Calculated properties

With mBEEF, we obtain for the (010) face of Sn₃Ge₂Si (Cm, No. 8) (8.6 Å film, hydrogen-capped) an electron affinity of 3.75 eV.